Computed values

Within r2SCAN, the (103) surface of ThCo2Si2 (I4/mmm) (remark: on (103), nearest to Co) is found to have a r²SCAN co-adsorption energy of adjacent CH$_4$ fragments of 0.78 eV.